First-principles data

## ordered Cd0.2Zn0.8Te [No. 82], (100) surface plane, 4.9 Å thick
PET-OMat-S (machine-learned potential) results
surface formation energy: 0.35 J m-2

## SrSbO2Cl [Cmcm], (100) surface, 11.3 Å film
LDA results
ionization potential: 6.32 eV

## F2Ra2Te [No. 139], (101) surface plane, 8.5 Å thick
HSE06 results
ionization potential: 2.90 eV

## AuNb [No. 67], (100) surface plane, 7.2 Å thick
rVV10 results
work function Φ: 4.76 eV